V on Si's site with added H near the interface of nitrided SiO2 on the polar faces of 4H-SiC, nitrided SiO$_{2}$/4H-SiC interface 1 (Si face, (0001)), 3.1 Å into the 4H-SiC by DFT-HSE06 (remark: one site in one model) → total spin moment in charge state +1 1 μB, largest Hirshfeld atomic magnetic moment, on V, in charge state +1 0.90 μB